Simulation summary

| Compound | System | Functional | Remark | Result |
|---|---|---|---|---|
| amorphous InGaZnO₄ quenched at 3 K/ps | In atom (bonded to 5 O; 3.21 Å from the defect) at interstitial H (charge -1; as a hydroxyl; nearest metals Ga at 2.4 Å, Ga at 2.4 Å, Zn at 2.5 Å, In at 3.1 Å and In at 3.2 Å) | HSE06 on r2SCAN geometries | such values missed their lab check, which had only other elements; a learned potential made the glass; metals trap two of the electrons, and in HSE06 such forms are almost never as stable as charge +1; includes a lasting rearrangement of the glass; the sign means little, as η is near 1 | ¹¹⁵In quadrupolar coupling constant C_Q 112 MHz |
| a 2-atom Au cluster on α-cristobalite SiO2(101) with 4.9 single silanols per nm² | unreacted with the surface | r2SCAN+rVV10 | this method missed its lab check; may include a change of the surface itself; the flat form isn't level | energy of the heaped or upright form less the flat-lying form -0.16 eV |